Calculated properties

According to binary-encounter-Bethe (BEB) theory on Hartree-Fock orbitals with an ωB97M-V threshold, gaseous TiEtCl (name: chloro(ethyl)titanium) (remark: not checked against measurements; its ionization threshold is unsure) has a total electron impact ionisation cross-section at 8 eV of 0.0784 Å² and a total electron impact ionisation cross-section at 12 eV of 1.01 Å².

At the binary-encounter-Bethe (BEB) theory on G0W0 levels//ωB97X-D3(BJ) level, gaseous LuMe2 (name: dimethyllutetium) (remark: not checked against measurements) shows a total electron impact ionisation cross-section at 8 eV of 0.394 Å², a total electron impact ionisation cross-section at 10 eV of 0.987 Å², a total electron impact ionisation cross-section at 12 eV of 1.86 Å², a total electron impact ionisation cross-section at 15 eV of 3.47 Å², a total electron impact ionisation cross-section at 20 eV of 6.17 Å² and a total electron impact ionisation cross-section at 30 eV of 9.61 Å².

According to binary-encounter-Bethe (BEB) theory on G0W0 levels//ωB97X-D3(BJ), gaseous AlMe2(AsH3) (name: (arsine)dimethylaluminium) (remark: not checked against measurements) has a total electron impact ionisation cross-section at 8 eV of 0.554 Å², a total electron impact ionisation cross-section at 10 eV of 1.19 Å², a total electron impact ionisation cross-section at 12 eV of 2.18 Å², a total electron impact ionisation cross-section at 15 eV of 4.31 Å², a total electron impact ionisation cross-section at 20 eV of 8.34 Å² and a total electron impact ionisation cross-section at 30 eV of 13.3 Å².

At the binary-encounter-Bethe (BEB) theory on G0W0 levels//ωB97X-D3(BJ) level, gaseous ZrCpCl (name: chloro(cyclopentadienyl)zirconium) (remark: not checked against measurements) shows a total electron impact ionisation cross-section at 8 eV of 0.567 Å², a total electron impact ionisation cross-section at 10 eV of 1.42 Å², a total electron impact ionisation cross-section at 12 eV of 2.90 Å², a total electron impact ionisation cross-section at 15 eV of 5.74 Å², a total electron impact ionisation cross-section at 20 eV of 10.3 Å² and a total electron impact ionisation cross-section at 30 eV of 16.3 Å².

At the binary-encounter-Bethe (BEB) theory on G0W0 levels//ωB97X-D3(BJ) level, gaseous Rh(acac)(C4H6) (name: (acetylacetonato)(butadiene)rhodium) (remark: not checked against measurements) shows a total electron impact ionisation cross-section at 8 eV of 0.0547 Å², a total electron impact ionisation cross-section at 10 eV of 1.29 Å², a total electron impact ionisation cross-section at 12 eV of 3.04 Å², a total electron impact ionisation cross-section at 15 eV of 6.57 Å², a total electron impact ionisation cross-section at 20 eV of 13.7 Å² and a total electron impact ionisation cross-section at 30 eV of 24.0 Å².

According to binary-encounter-Bethe (BEB) theory on Hartree-Fock orbitals with an ωB97M-V threshold, gaseous IrCp(NH3) (name: ammine(cyclopentadienyl)iridium) (remark: not checked against measurements) has a total electron impact ionisation cross-section at 8 eV of 0.824 Å² and a total electron impact ionisation cross-section at 10 eV of 2.19 Å².

At the binary-encounter-Bethe (BEB) theory on G0W0 levels//ωB97X-D3(BJ) level, gaseous HfCl2(OiPr) (name: dichloro(isopropoxo)hafnium) (remark: not checked against measurements) shows a total electron impact ionisation cross-section at 8 eV of 0.119 Å², a total electron impact ionisation cross-section at 10 eV of 0.452 Å², a total electron impact ionisation cross-section at 12 eV of 0.877 Å², a total electron impact ionisation cross-section at 15 eV of 3.48 Å², a total electron impact ionisation cross-section at 20 eV of 8.50 Å² and a total electron impact ionisation cross-section at 30 eV of 15.3 Å².

According to binary-encounter-Bethe (BEB) theory on Hartree-Fock orbitals with an ωB97M-V threshold, gaseous Ge(hmds)2 (name: bis(bis(trimethylsilyl)amido)germanium) (remark: not checked against measurements) has a total electron impact ionisation cross-section at 8 eV of 0.0536 Å², a total electron impact ionisation cross-section at 10 eV of 0.584 Å², a total electron impact ionisation cross-section at 12 eV of 1.72 Å², a total electron impact ionisation cross-section at 15 eV of 5.95 Å², a total electron impact ionisation cross-section at 20 eV of 18.5 Å² and a total electron impact ionisation cross-section at 30 eV of 36.3 Å².

At the binary-encounter-Bethe (BEB) theory on G0W0 levels//ωB97X-D3(BJ) level, gaseous MoO (name: molybdenum monoxide) (remark: not checked against measurements) shows a total electron impact ionisation cross-section at 8 eV of 0.0570 Å², a total electron impact ionisation cross-section at 10 eV of 0.605 Å², a total electron impact ionisation cross-section at 12 eV of 1.29 Å², a total electron impact ionisation cross-section at 15 eV of 2.54 Å², a total electron impact ionisation cross-section at 20 eV of 4.24 Å² and a total electron impact ionisation cross-section at 30 eV of 6.15 Å².

According to binary-encounter-Bethe (BEB) theory on G0W0 levels//ωB97X-D3(BJ), gaseous TaH2 (name: tantalum dihydride) (remark: not checked against measurements; a ground state's spin is unsure) has a total electron impact ionisation cross-section at 8 eV of 0.123 Å², a total electron impact ionisation cross-section at 10 eV of 0.856 Å², a total electron impact ionisation cross-section at 12 eV of 1.83 Å², a total electron impact ionisation cross-section at 15 eV of 3.45 Å², a total electron impact ionisation cross-section at 20 eV of 5.35 Å² and a total electron impact ionisation cross-section at 30 eV of 7.18 Å².

According to binary-encounter-Bethe (BEB) theory on G0W0 levels//ωB97X-D3(BJ), gaseous Hf(MeCp)(NMe2)2 (name: bis(dimethylamido)(methylcyclopentadienyl)hafnium) (remark: not checked against measurements) has a total electron impact ionisation cross-section at 8 eV of 0.890 Å², a total electron impact ionisation cross-section at 10 eV of 2.63 Å², a total electron impact ionisation cross-section at 12 eV of 4.69 Å², a total electron impact ionisation cross-section at 15 eV of 8.76 Å², a total electron impact ionisation cross-section at 20 eV of 17.1 Å² and a total electron impact ionisation cross-section at 30 eV of 28.7 Å².

At the binary-encounter-Bethe (BEB) theory on Hartree-Fock orbitals with an ωB97M-V threshold level, gaseous HfI (name: hafnium monoiodide) (remark: not checked against measurements; its ionization threshold is unsure) shows a total electron impact ionisation cross-section at 8 eV of 0.505 Å², a total electron impact ionisation cross-section at 10 eV of 1.69 Å² and a total electron impact ionisation cross-section at 12 eV of 3.27 Å².